PBE predicts that Sn2CO (R-3m) has a formation energy of 0.32 eV per atom.
PBE gives Ni2OTe (P2_1/m) a formation energy of -0.22 eV per atom.
PBE gives CsLiTa2O6 (R3m) (remark: doubtful: it includes the strain energy of another functional's geometry) a formation energy of -2.45 eV per atom.
MACE-MPA-0 (machine-learned potential) gives TiAl5 (C2/m) a formation energy of -0.18 eV per atom.
MACE-MPA-0 (machine-learned potential) predicts that Ga4Al4P3As5 (Pm) has a formation energy of -0.46 eV per atom.
PBE gives alpha-TeO2 (P41212) a formation energy of -0.77 eV per atom. Experiment gives it a formation enthalpy of -77.69 kcal/mol (298 K).
PBEsol predicts that WVO4 (Cmmm) (spins ferromagnetic) (remark: doubtful: it includes the strain energy of another functional's geometry) has a formation energy of -2.22 eV per atom.
r²SCAN+rVV10 predicts that BiGaSe2Te (R3m) (remark: doubtful: it includes the strain energy of another functional's geometry) has a formation energy of -0.34 eV per atom.
PBEsol predicts that PtRuNi2Si4 (Pm) has a formation energy of -0.64 eV per atom.
AM05 predicts that Y3Ti3Al2C2 (P4mm) (remark: doubtful: it includes the strain energy of another functional's geometry) has a formation energy of -0.33 eV per atom.
PBE gives InGa2P3 (Imm2) a formation energy of -0.35 eV per atom.
PBEsol predicts that Pb3ZrHf2O9 (Cmmm) has a formation energy of -2.60 eV per atom.
PET-OMat-S (machine-learned potential) gives RuPd2Ni3Si3 (Amm2) a formation energy of -0.57 eV per atom.
LDA gives SnPbSi4Ge6 (C222) a formation energy of 0.12 eV per atom.
r²SCAN gives Tl2ClI (P4/mmm) a formation energy of -0.97 eV per atom.
PBE gives RbSrLaMoO6 (F-43m) a formation energy of -2.46 eV per atom.